Crystal & Space group & Functional & Electronic DOS in a window of about ±0.2 eV centered on the Fermi energy [states/eV per atom] \\
\hline
CdIn₄La & P4/mmm & r²SCAN & 0.566 \\